HSE06 predicts that LaSc3GaN5 in R3m, No. 160 (using the YSc3GaN5 cell parameters) has a calculated E_gap of 0.7 eV.
r2SCAN gives ordered PbSnTeS0.5Se0.5 in Cm, No. 8 a calculated E_gap of 0.6 eV.
WC gives L12 TiPd3 in Pm-3m, No. 221 (-3% axial strain in the [111] direction) a calculated E_gap of 0.0 eV.
r²SCAN+SOC predicts that Zr4N in Pm-3m has a calculated E_gap of 0.0 eV.
evGW0@r²SCAN gives CdHgZn2S4 in Cm (-1.5% uniaxial strain along [010]) a calculated E_gap of 2.1 eV.
HSE06 predicts that CaSiO3 in Cmcm has a calculated E_gap of 5.5 eV.
B3LYP predicts that Pb2CdSnSe4 in R-3m, No. 166 has a calculated E_gap of 1.1 eV.
PBEsol predicts that Nb3CoAl3Si2 in P-62m has a calculated E_gap of 0.0 eV.